{"formula": "double perovskite strontium copper tellurate", "case": "(100) surface plane, outermost layer 2 O, subsurface Sr2CuTeO2", "xc": "DFT-r2SCAN", "filled surface-state level above Ev [eV]": 0.40, "lowest empty surface level below the bottom of the conduction band [eV]": 0.14, "tensile surface stress τ averaged over in-plane directions [N/m]": 0.8}
{"formula": "CsBeAsO4", "sg": "Pna2_1", "case": "(010) surface plane, outermost layer O, subsurface Cs, O and Be", "xc": "DFT-r2SCAN", "filled surface-state level above Ev [eV]": 0.17, "lowest empty surface level below the bottom of the conduction band [eV]": 0.10, "tensile surface stress τ averaged over in-plane directions [N/m]": 0.2}
{"formula": "cesium tungstate (Cs2WO4)", "sg": "Pnma", "case": "(001) surface plane, outermost layer O, subsurface CsWO", "xc": "DFT-r2SCAN", "filled surface-state level above Ev [eV]": 0.62, "lowest empty surface level below the bottom of the conduction band [eV]": 0.28, "tensile surface stress τ averaged over in-plane directions [N/m]": -0.1}
{"formula": "Nd3CuSnS7", "sg": "P63", "case": "(11-20) surface, ending in Nd over half a plane of Nd and 2 S", "xc": "DFT-r2SCAN", "remark": "4f levels left out", "filled surface-state level above Ev [eV]": 0.19, "lowest empty surface level below the bottom of the conduction band [eV]": 0.47, "tensile surface stress τ averaged over in-plane directions [N/m]": 0.1}
{"formula": "ZnGaON", "sg": "Pca21", "case": "(100) surface, ending in ZnGaON over ZnGaON", "xc": "DFT-r2SCAN", "filled surface-state level above Ev [eV]": 0.24, "tensile surface stress τ averaged over in-plane directions [N/m]": -1.4}
{"formula": "CaMg5As4", "sg": "P-3m1", "case": "(10-10) surface, ending in half a plane of Mg2As2 over half a plane of Mg2As2 and CaMg", "xc": "DFT-r2SCAN", "filled surface-state level above Ev [eV]": 0.31, "tensile surface stress τ averaged over in-plane directions [N/m]": -0.5}
{"formula": "rubidium tetrathiomolybdate (Rb2MoS4)", "sg": "Pnma", "case": "(101) surface plane, outermost layer 2 S, subsurface Rb", "xc": "r2SCAN+rVV10", "filled surface-state level above Ev [eV]": 0.38, "tensile surface stress τ averaged over in-plane directions [N/m]": 0.1}
{"formula": "SrAs2O6", "sg": "P-31m", "case": "(10-10) surface plane, outermost layer 2 O, subsurface As", "xc": "DFT-r2SCAN", "filled surface-state level above Ev [eV]": 0.49, "tensile surface stress τ averaged over in-plane directions [N/m]": 1.3}